Simulation summary

Q: What does r2SCAN, with faces that a learned potential relaxed and DFT didn't give for Ba2Nb5O9 [P4/mmm]?
A: The formation energy of a 5 nm nanoparticle from MLIP-relaxed slabs (no DFT relaxation) is -2.638 eV per atom.

Task: estimate the r2SCAN, with faces that a learned potential relaxed and DFT didn't result for Y4N3 [R-3m].
Answer: formation energy of a 5 nm nanoparticle from MLIP-relaxed slabs (no DFT relaxation) -1.462 eV per atom

Task: estimate the r2SCAN, with faces that a learned potential relaxed and DFT didn't result for Zr2IrAl3 [P6_3/mmc].
Answer: formation energy of a 5 nm nanoparticle from MLIP-relaxed slabs (no DFT relaxation) -0.559 eV per atom

Task: estimate the r2SCAN, with faces that a learned potential relaxed and DFT didn't result for NaGdCoWO6 [P21].
Answer: formation energy of a 5 nm nanoparticle from MLIP-relaxed slabs (no DFT relaxation) -2.389 eV per atom

Task: estimate the r2SCAN+rVV10, with faces that a learned potential relaxed and DFT didn't result for Cu2CdSiTe2Se2 [Fmm2].
Answer: formation energy of a 5 nm nanoparticle from MLIP-relaxed slabs (no DFT relaxation) -0.210 eV per atom

Q: What does r2SCAN, with faces that a learned potential relaxed and DFT didn't give for GaSnO2 [R-3m]?
A: The formation energy of a 5 nm nanoparticle from MLIP-relaxed slabs (no DFT relaxation) is -1.451 eV per atom.

Q: What does r2SCAN+rVV10, with faces that a learned potential relaxed and DFT didn't give for HgZnSn2As4 [I-4] (face: (0 0 1))?
A: The formation energy of a 5 nm nanoparticle from MLIP-relaxed slabs (no DFT relaxation) is 0.014 eV per atom.

Task: estimate the r2SCAN, with faces that a learned potential relaxed and DFT didn't result for HfTiCu [P4/nmm].
Answer: formation energy of a 5 nm nanoparticle from MLIP-relaxed slabs (no DFT relaxation) 0.162 eV per atom

Task: estimate the r2SCAN+rVV10, with faces that a learned potential relaxed and DFT didn't result for NbTe4 [P4/mcc] (face: (0 0 1)).
Answer: formation energy of a 5 nm nanoparticle from MLIP-relaxed slabs (no DFT relaxation) -0.280 eV per atom

Q: What does r2SCAN+rVV10, with faces that a learned potential relaxed and DFT didn't give for CrNi5 [C2/m] (face: (3 1 0))?
A: The formation energy of a 5 nm nanoparticle from MLIP-relaxed slabs (no DFT relaxation) is 0.267 eV per atom.

Task: estimate the r2SCAN, with faces that a learned potential relaxed and DFT didn't result for Ni2HfSi [P6_3/mmc].
Answer: formation energy of a 5 nm nanoparticle from MLIP-relaxed slabs (no DFT relaxation) -0.493 eV per atom

Q: What does r2SCAN+rVV10, with faces that a learned potential relaxed and DFT didn't give for Zr5Sn4 [P6_3/mcm]?
A: The formation energy of a 5 nm nanoparticle from MLIP-relaxed slabs (no DFT relaxation) is -0.406 eV per atom.

Q: What does r2SCAN, with faces that a learned potential relaxed and DFT didn't give for RuSi2 [C2/m] (face: (2 0 -1))?
A: The formation energy of a 5 nm nanoparticle from MLIP-relaxed slabs (no DFT relaxation) is -0.252 eV per atom.

Task: estimate the r2SCAN, with faces that a learned potential relaxed and DFT didn't result for Co21Ge2B6 [Fm-3m].
Answer: formation energy of a 5 nm nanoparticle from MLIP-relaxed slabs (no DFT relaxation) 0.100 eV per atom

Q: What does r2SCAN, with faces that a learned potential relaxed and DFT didn't give for Hf2TiO6 [P4_2/mnm]?
A: The formation energy of a 5 nm nanoparticle from MLIP-relaxed slabs (no DFT relaxation) is -3.463 eV per atom.

Q: What does r2SCAN, with faces that a learned potential relaxed and DFT didn't give for Mg2GeO4 [Fd-3m]?
A: The formation energy of a 5 nm nanoparticle from MLIP-relaxed slabs (no DFT relaxation) is -2.423 eV per atom.

Task: estimate the r2SCAN+rVV10, with faces that a learned potential relaxed and DFT didn't result for Hg4CdTeS4 [I-4m2] (face: (1 1 10)).
Answer: formation energy of a 5 nm nanoparticle from MLIP-relaxed slabs (no DFT relaxation) -0.211 eV per atom

Task: estimate the r2SCAN, with faces that a learned potential relaxed and DFT didn't result for Ca3InN3 [P6_3/m].
Answer: formation energy of a 5 nm nanoparticle from MLIP-relaxed slabs (no DFT relaxation) -0.592 eV per atom

Task: estimate the r2SCAN+rVV10, with faces that a learned potential relaxed and DFT didn't result for Sr2CuSn6 [Amm2].
Answer: formation energy of a 5 nm nanoparticle from MLIP-relaxed slabs (no DFT relaxation) -0.247 eV per atom

Task: estimate the r2SCAN, with faces that a learned potential relaxed and DFT didn't result for Ba3Al3N5 [P-1].
Answer: formation energy of a 5 nm nanoparticle from MLIP-relaxed slabs (no DFT relaxation) -1.043 eV per atom

Task: estimate the r2SCAN, with faces that a learned potential relaxed and DFT didn't result for Li2RuO3 [C2/m] (face: (1 3 1)).
Answer: formation energy of a 5 nm nanoparticle from MLIP-relaxed slabs (no DFT relaxation) -1.623 eV per atom

Task: estimate the r2SCAN+rVV10, with faces that a learned potential relaxed and DFT didn't result for SrZrO3 [Pnma] (face: (0 1 1)).
Answer: formation energy of a 5 nm nanoparticle from MLIP-relaxed slabs (no DFT relaxation) -3.493 eV per atom

Task: estimate the r2SCAN, with faces that a learned potential relaxed and DFT didn't result for PdAl3 [P21/m].
Answer: formation energy of a 5 nm nanoparticle from MLIP-relaxed slabs (no DFT relaxation) -0.296 eV per atom

Task: estimate the r2SCAN, with faces that a learned potential relaxed and DFT didn't result for FeCo4Al [C2/m].
Answer: formation energy of a 5 nm nanoparticle from MLIP-relaxed slabs (no DFT relaxation) 0.025 eV per atom